[HSE06+D3(BJ)] TaTi2S2Se4 [Cm]: density of states within about 0.2 eV of the Fermi level = 0.343 states/eV per atom
[PBEsol] Pt3Mn4 [R3], at 5 gigapascals (remark: not the ground state; doubtful: the cells may be in different spin or electronic states, so their differences needn't come from the stated change): change in volume = -6.964 %
[PBEsol] RbCuCrTe2 [I-4m2]: formation energy = -0.31 eV/atom
[AM05] NaSrRhF6 [P312], (0001)-plane biaxial strain: +2.4%, cell clamped out of plane: theoretical band gap = 1.96 eV
[r²SCAN+D3(BJ)] As4Te3S3 [Cm], ε_biax = +1.2% in the (001) plane (remark: doubtful): mean electron effective mass = 0.27 m_e
[PBEsol] Pd3Co5 [Pmm2]: density = 10.50 g/cm³, mean distance to the nearest neighbour = 2.485 Å, lattice constant a = 2.604 Å, lattice constant b = 8.314 Å, lattice constant c = 4.485 Å, mean distance from the Pd site to its 12 nearest neighbours = 2.600 Å
[HSEsol] MnAu8Cu2 [C2/m], ε_biax = +1.5% in the (100) plane: theoretical band gap = 0.00 eV
[SG4] GaAl6P2As5 [Imm2] (remark: doubtful: it includes the strain energy of another functional's geometry): formation energy = -0.38 eV/atom